PET-OMat-S (machine-learned potential) run on ordered Ge1.5Si1.5N4 (R3), bismuth atom occupying a silicon lattice site (BiSi), 1 in 6 finished: ΔE_sub = 5.81 eV
PBE run on BaPtP (P213), selenium atom occupying a phosphorus lattice site (SeP), 1 in 8 finished: ΔE_sub = 0.06 eV
RPBE run on antifluorite diiridium phosphide, antimony atom occupying a phosphorus lattice site (SbP), 1 in 8 (remark: doubtful: it includes the strain energy of another functional's geometry) finished: ΔE_sub = 2.42 eV
PBE run on W2CTa (R-3m), bismuth atom occupying a tantalum lattice site (BiTa), 1 in 7 (remark: doubtful: it includes the strain energy of another functional's geometry) finished: ΔE_sub = 2.27 eV
LDA run on In3GaSe2S2 (R3m), tellurium atom occupying a selenium lattice site (TeSe) (next to 3 In), 1 in 8 (remark: doubtful: it includes the strain energy of another functional's geometry) finished: ΔE_sub = 0.66 eV
PET-OMat-S (machine-learned potential) run on TaN (P63/mmc), Mn substituting for Ta (site 1 of 2), 1 in 16 finished: ΔE_sub = 2.19 eV
PET-OMAD-S (machine-learned potential) run on KCu4As2 (R-3m), silicon atom occupying an arsenic lattice site (SiAs), 1 in 8 finished: ΔE_sub = 0.50 eV
PBE+D3(BJ) run on WVS3Se (P3m1), chromium atom occupying a vanadium lattice site (Cr_V), 1 in 4 finished: ΔE_sub = 0.65 eV